MnW3Nb4 [P4/mmm, tetragonal]; r2SCAN; atomic volume: 16.5 Å³/atom
Bi2AuTi6 [P-62m, hexagonal]; r2SCAN; atomic volume: 19.3 Å³/atom
K3PbHF8 [C2/c, monoclinic]; r2SCAN; atomic volume: 16.7 Å³/atom
HgGdRbTe3 [Cmcm, orthorhombic]; r²SCAN+rVV10; atomic volume: 35.2 Å³/atom
SnTlBr5 [C2/c, monoclinic]; r²SCAN+rVV10; atomic volume: 33.2 Å³/atom
CuCo3Zr8 [C222, orthorhombic]; r2SCAN; atomic volume: 18.6 Å³/atom
ScCo2IrB [P4/mmm]; r2SCAN; atomic volume: 12.5 Å³/atom
Y5CsS8 [C2/m, monoclinic]; r²SCAN+rVV10; atomic volume: 26.9 Å³/atom
Ru3TiHf2 [P4/mmm, tetragonal]; r2SCAN; atomic volume: 16.1 Å³/atom
SrMgSi2 [Pnma]; r2SCAN; atomic volume: 22.8 Å³/atom
UPbBa2O6 [Fm-3m, cubic]; r2SCAN; atomic volume: 18.0 Å³/atom
YbPb2P2 [R-3m]; r²SCAN+rVV10; atomic volume: 26.3 Å³/atom